DFT results

Zn4GaSn (No. 216) was studied in r2SCAN, where its volume equals 17.4 Å³/atom.

Ti2Pd6Au (No. 12) was studied in r2SCAN, where its volume equals 15.2 Å³/atom.

SrSe4Br6 (No. 2) was studied in r2SCAN+rVV10, where its volume equals 31.2 Å³/atom.

La2Mg6Ge3 (No. 189) was studied in r2SCAN, where its volume equals 23.5 Å³/atom.